Simulation summary

## a-Ge₃₂As₅Se₆₃
r2SCAN+rVV10 results
remark: a learned potential made the glass
density (d): 4.259 g/cm^3
tensile modulus: 17.1 GPa
CN_avg: 2.67
mean bond length: 2.391 Å
formation energy E_f: -0.179 eV/atom

## amorphous 47SnO₂·20.5In₂O₃·18.1WO₃·14.5ZrO₂
r2SCAN results
remark: a learned potential made the glass
low-frequency dielectric constant: 15.9

## amorphous 50.8Al₂O₃·41.3HfO₂·7.9Y₂O₃
r2SCAN with HSE06's shift results
remark: a learned potential made the glass
calculated band gap energy by the Tauc method: 5.82 eV
n (λ = 633 nm): 1.823

## amorphous Si95La5 oxynitride with 16% N
r2SCAN results
remark: a learned potential made the glass
energy of formation: -2.599 eV/atom

## a-B₀.₅₃Mg₀.₄₇O₀.₇₈₄N₀.₃₂
r2SCAN results
remark: a learned potential made the glass
low-frequency dielectric constant: 7.12

## amorphous 22Ta₂O₅·30.5BaO·29.3SiO₂·18.3ZrO₂
r2SCAN with HSE06's shift results
remark: a learned potential made the glass
calculated band gap energy by the Tauc method: 5.08 eV
n (λ = 633 nm): 1.887

## amorphous 24.6Al₂O₃·43.5BaO·20.3La₂O₃·11.6SiO₂
r2SCAN with HSE06's shift results
remark: a learned potential made the glass
calculated band gap energy by the Tauc method: 5.33 eV
n (λ = 633 nm): 1.828

## a-Ge₁₈As₁₃Te₆₉
r2SCAN+D3 results
remark: a learned potential made the glass
energy of formation: 0.0743 eV/atom

## amorphous 61.1SiO₂·22.2Al₂O₃·16.7La₂O₃
a learned potential results
mass per unit volume: 3.526 g/cm^3
atomic density: 70.58 atoms/nm³
average cation coordination number: 4.807

## amorphous 30.7In₂O₃·34ZnO·22.2SnO₂·13.1ZrO₂
r2SCAN+rVV10 results
remark: a learned potential made the glass
density (d): 6.446 g/cm^3
tensile modulus: 109 GPa
average cation coordination number: 5.45
mean bond length: 2.107 Å
formation energy E_f: -1.95 eV/atom

## a-Hf₀.₅₈Al₀.₄₂O₀.₉₉N₀.₅₃₃
r2SCAN results
remark: a learned potential made the glass
low-frequency dielectric constant: 18.1

## amorphous 56.6MgO·20.5Al₂O₃·22.9HfO₂
r2SCAN with HSE06's shift results
remark: a learned potential made the glass
calculated band gap energy by the Tauc method: 5.46 eV
n (λ = 633 nm): 1.769

## a-Ge₃₈Te₂₅Se₂₃S₁₄
r2SCAN results
remark: a learned potential made the glass
low-frequency dielectric constant: 16.6

## a-Ge₉Te₃₀Se₆₁
r2SCAN+rVV10 results
remark: a learned potential made the glass
density (d): 4.775 g/cm^3
tensile modulus: 16.6 GPa
CN_avg: 2.26
mean bond length: 2.507 Å
formation energy E_f: 0.0199 eV/atom

## amorphous Si80Ta20 oxynitride with 33% N
a learned potential results
mass per unit volume: 3.720 g/cm^3
atomic density: 72.71 atoms/nm³
average cation coordination number: 4.188

## amorphous Si45Al41Zr14 oxide
r2SCAN+rVV10 results
remark: a learned potential made the glass
density (d): 3.027 g/cm^3
tensile modulus: 96.5 GPa
average cation coordination number: 4.44
mean bond length: 1.793 Å
formation energy E_f: -3.12 eV/atom

## amorphous 86.5SiO₂·9.4ZrO₂·4.2Al₂O₃
r2SCAN+rVV10 results
remark: a learned potential made the glass
density (d): 2.382 g/cm^3
tensile modulus: 63.1 GPa
average cation coordination number: 4.11
mean bond length: 1.674 Å
formation energy E_f: -3.02 eV/atom

## amorphous 44.9Nb₂O₅·34.6Al₂O₃·7.5La₂O₃·13.1SiO₂
r2SCAN results
remark: a learned potential made the glass
low-frequency dielectric constant: 15.6

## amorphous 56ZnO·29.7MgO·10.3Al₂O₃·4Ga₂O₃
r2SCAN+rVV10 results
remark: a learned potential made the glass
density (d): 4.427 g/cm^3
tensile modulus: 109 GPa
average cation coordination number: 4.30
mean bond length: 1.943 Å
formation energy E_f: -2.26 eV/atom

## amorphous 56.1ZnO·23.7Ga₂O₃·20.1In₂O₃
r2SCAN+rVV10 results
remark: a learned potential made the glass
density (d): 5.823 g/cm^3
tensile modulus: 99.3 GPa
average cation coordination number: 4.65
mean bond length: 2.008 Å
formation energy E_f: -1.78 eV/atom

## a-Ge₁₄As₂₇Te₅₉
HSE06 results
remark: a learned potential made the glass
calculated electronic gap not counting tail states: 1.32 eV

## a-Si₀.₇₃Ba₀.₂₇O₁.₂₁₆N₀.₃₄₃
r2SCAN+rVV10 results
remark: a learned potential made the glass
density (d): 3.581 g/cm^3
tensile modulus: 74.2 GPa
average cation coordination number: 4.94
mean bond length: 2.144 Å
formation energy E_f: -2.64 eV/atom

## amorphous 43.9Al₂O₃·31.6Ta₂O₅·24.6SiO₂
HSE06 results
remark: a learned potential made the glass
calculated energy gap including band tails: 5.18 eV

## amorphous 32.3Ga₂O₃·25.2In₂O₃·42.5ZnO
r2SCAN results
remark: a learned potential made the glass
low-frequency dielectric constant: 13.0